Computed values

crystal; space group; functional; position of the strongest infrared absorption band [cm^-1]; maximum IR mode intensity [km/mol]; combined IR intensity of all vibrational modes [km/mol]; wavenumber of the highest-lying longitudinal polar phonon [cm^-1]
tetragonal Ag1 Cu2 Nb1 Se4; P-42m; r2SCAN+rVV10 and r2SCAN; 308; 163; 243; 313
orthorhombic Li2NiO2; -; r2SCAN+U; 565; 925; 2441; 741
LiInSe2; Pna21; r2SCAN+rVV10 and r2SCAN; 332; 169; 911; 369
orthorhombic As1 O5 P1; P212121; DFT-r2SCAN; 963; 1075; 6335; 1181
rhombohedral Al2 Se6 Zn3; R3; DFT-r2SCAN; 339; 1080; 2772; 382
orthorhombic Ba2 In1 La1 Se5; Cmc21; r2SCAN+rVV10 and r2SCAN; 141; 361; 1905; 244
monoclinic Cs2 Ir1 Na2 O4; C2/m; r2SCAN and HSE06; 619; 732; 3974; 691
monoclinic Ag1 Bi1 O2; P21/m; r2SCAN+rVV10 and r2SCAN; 198; 800; 2668; 635